DFT results

Within PBEsol ΔSCF on r2SCAN+rVV10 geometries, a C atom (bonded to 3 H and Al; C-Al 1.99 Å) of intact adsorbed AlMe2Cl on hydroxylated monoclinic ZrO2(-111), with 4.5 bridging OH per nm² (coverage 0.75 per nm²) (remark: not checked against measurements; partly dissociated, with a bond stretched by over 18%; a bond of the surface opens) is found to have a C 1s core-electron binding energy shift (ΔCEBE) relative to C attached to 3 H and Al in an isolated (CH3)2AlCl molecule of -1.89 eV.